{"formula": "NiY₂Zn", "sg": "P4/mmm, No. 123", "xc": "PBEsol", "C13 [GPa]": 55.48, "C33 [GPa]": 117.4, "C44 [GPa]": 33.92, "Hill-averaged Poisson ratio": 0.302, "vL (polycrystal) [km s⁻¹]": 4.518, "transverse elastic wave velocity in the polycrystal [km s⁻¹]": 2.406}
{"formula": "Cd₄MgS₅", "sg": "I4̄m2, No. 119", "xc": "PBEsol", "C13 [GPa]": 53.92, "C33 [GPa]": 71.85, "C44 [GPa]": 26.35, "Hill-averaged Poisson ratio": 0.367, "vL (polycrystal) [km s⁻¹]": 4.399, "transverse elastic wave velocity in the polycrystal [km s⁻¹]": 2.016}
{"formula": "Fe₄Ir", "sg": "I4/m, No. 87", "xc": "PBEsol", "C13 [GPa]": 161.4, "C33 [GPa]": 303.7, "C44 [GPa]": 146.3, "highest spin moment of any atom [μB]": 2.467, "Hill-averaged Poisson ratio": 0.288, "vL (polycrystal) [km s⁻¹]": 5.465}
{"formula": "MnMoP2", "sg": "P63/mmc", "xc": "PBEsol", "C13 [GPa]": 154.7, "C33 [GPa]": 391.3, "C44 [GPa]": 198.1, "highest spin moment of any atom [μB]": 1.500, "Hill-averaged Poisson ratio": 0.236, "vL (polycrystal) [km s⁻¹]": 7.510}
{"formula": "GaGeMn", "sg": "P4/nmm, No. 129", "xc": "PBEsol", "C13 [GPa]": 77.93, "C33 [GPa]": 257.1, "C44 [GPa]": 82.44, "highest spin moment of any atom [μB]": 1.724, "Hill-averaged Poisson ratio": 0.296, "vL (polycrystal) [km s⁻¹]": 5.303, "lab value": "ordered moment 1.66 μB (Cu2Sb type, for Mn, M(I) site)"}
{"formula": "Ag₃Co₂Cu", "sg": "P3m1, No. 156", "xc": "r2SCAN", "C13 [GPa]": 75.26, "C33 [GPa]": 204.7, "C44 [GPa]": 29.35, "highest spin moment of any atom [μB]": 2.084, "Hill-averaged Poisson ratio": 0.352, "vL (polycrystal) [km s⁻¹]": 4.432}
{"formula": "FrLuS2", "sg": "P63/mmc", "xc": "PBEsol", "C13 [GPa]": 26.38, "C33 [GPa]": 100.9, "C44 [GPa]": 26.58, "Hill-averaged Poisson ratio": 0.248, "vL (polycrystal) [km s⁻¹]": 3.505, "transverse elastic wave velocity in the polycrystal [km s⁻¹]": 2.028}
{"formula": "Ni₅Pd", "sg": "P6̄2m, No. 189", "xc": "PBEsol", "C13 [GPa]": 153.5, "C33 [GPa]": 356.9, "C44 [GPa]": 58.23, "highest spin moment of any atom [μB]": 0.705, "Hill-averaged Poisson ratio": 0.349, "vL (polycrystal) [km s⁻¹]": 5.677}
{"formula": "CrPt₄", "sg": "I4/m, No. 87", "xc": "PBEsol", "C13 [GPa]": 203.6, "C33 [GPa]": 358.7, "C44 [GPa]": 145.4, "highest spin moment of any atom [μB]": 1.469, "Hill-averaged Poisson ratio": 0.307, "vL (polycrystal) [km s⁻¹]": 4.638}
{"formula": "Pt₂Ta", "sg": "I4/mmm, No. 139", "xc": "LDA", "C13 [GPa]": 201.6, "C33 [GPa]": 528.4, "C44 [GPa]": 106.0, "Hill-averaged Poisson ratio": 0.381}
{"formula": "F₆GaNaSr", "sg": "P312, No. 149", "xc": "PBEsol", "C13 [GPa]": 43.69, "C33 [GPa]": 70.76, "C44 [GPa]": 36.62, "Hill-averaged Poisson ratio": 0.308}
{"formula": "AlAsSSi", "sg": "P3m1, No. 156", "xc": "rVV10", "C13 [GPa]": 13.43, "C33 [GPa]": 32.24, "C44 [GPa]": 7.80, "Hill-averaged Poisson ratio": 0.261}
{"formula": "CdGeS₄Tl₂", "sg": "I4̄2m, No. 121", "xc": "PBEsol", "C13 [GPa]": 18.74, "C33 [GPa]": 94.28, "C44 [GPa]": 8.69, "Hill-averaged Poisson ratio": 0.333, "vL (polycrystal) [km s⁻¹]": 2.840, "transverse elastic wave velocity in the polycrystal [km s⁻¹]": 1.420}
{"formula": "As₂Fe₃Ti₂", "sg": "R3m, No. 160", "xc": "PBEsol", "C13 [GPa]": 136.7, "C33 [GPa]": 342.7, "C44 [GPa]": 104.8, "Hill-averaged Poisson ratio": 0.279}
{"formula": "CsRbZn2P2", "sg": "P-3m1", "xc": "PBEsol", "C13 [GPa]": 9.96, "C33 [GPa]": 60.88, "C44 [GPa]": 16.81, "Hill-averaged Poisson ratio": 0.221, "vL (polycrystal) [km s⁻¹]": 4.170, "transverse elastic wave velocity in the polycrystal [km s⁻¹]": 2.495}
{"formula": "BrEuH", "sg": "P4/nmm, No. 129", "xc": "PBEsol", "C13 [GPa]": 30.49, "C33 [GPa]": 46.70, "C44 [GPa]": 31.79, "highest spin moment of any atom [μB]": 6.721, "Hill-averaged Poisson ratio": 0.241}
{"formula": "AuClRb₂", "sg": "R3̄m, No. 166", "xc": "PBEsol", "C13 [GPa]": 11.31, "C33 [GPa]": 20.48, "C44 [GPa]": 10.81, "Hill-averaged Poisson ratio": 0.296, "vL (polycrystal) [km s⁻¹]": 2.232, "transverse elastic wave velocity in the polycrystal [km s⁻¹]": 1.202}
{"formula": "NV₂Zn", "sg": "R3̄m, No. 166", "xc": "PBEsol", "C13 [GPa]": 118.3, "C33 [GPa]": 298.4, "C44 [GPa]": 100.4, "Hill-averaged Poisson ratio": 0.246, "vL (polycrystal) [km s⁻¹]": 7.086, "transverse elastic wave velocity in the polycrystal [km s⁻¹]": 4.114}
{"formula": "BeS₅Zn₄", "sg": "R3m, No. 160", "xc": "PBEsol", "C13 [GPa]": 48.10, "C33 [GPa]": 158.2, "C44 [GPa]": 33.22, "Hill-averaged Poisson ratio": 0.301, "vL (polycrystal) [km s⁻¹]": 5.789, "transverse elastic wave velocity in the polycrystal [km s⁻¹]": 3.089}
{"formula": "CdSeTe₄Zn₄", "sg": "R3m, No. 160", "xc": "PBEsol", "C13 [GPa]": 30.76, "C33 [GPa]": 93.29, "C44 [GPa]": 18.57, "Hill-averaged Poisson ratio": 0.311, "vL (polycrystal) [km s⁻¹]": 3.698, "transverse elastic wave velocity in the polycrystal [km s⁻¹]": 1.938}
{"formula": "Cl₂Co₂O₄Sr₃", "sg": "I4/mmm, No. 139", "xc": "PBEsol", "C13 [GPa]": 43.11, "C33 [GPa]": 60.73, "C44 [GPa]": 40.10, "highest spin moment of any atom [μB]": 1.861, "Hill-averaged Poisson ratio": 0.261, "vL (polycrystal) [km s⁻¹]": 4.901}
{"formula": "Al₂NiTa", "sg": "P4/mmm, No. 123", "xc": "PBEsol", "C13 [GPa]": 132.1, "C33 [GPa]": 223.6, "C44 [GPa]": 124.8, "Hill-averaged Poisson ratio": 0.282, "vL (polycrystal) [km s⁻¹]": 5.726, "transverse elastic wave velocity in the polycrystal [km s⁻¹]": 3.155}
{"formula": "As₄Cu₂Mg₂Sr₃", "sg": "P3̄m1, No. 164", "xc": "PBEsol", "C13 [GPa]": 28.85, "C33 [GPa]": 89.85, "C44 [GPa]": 40.96, "Hill-averaged Poisson ratio": 0.210}
{"formula": "Cu₂IrNi", "sg": "P4mm, No. 99", "xc": "PBEsol", "C13 [GPa]": 187.9, "C33 [GPa]": 244.3, "C44 [GPa]": 129.8, "Hill-averaged Poisson ratio": 0.321, "vL (polycrystal) [km s⁻¹]": 5.100, "transverse elastic wave velocity in the polycrystal [km s⁻¹]": 2.621}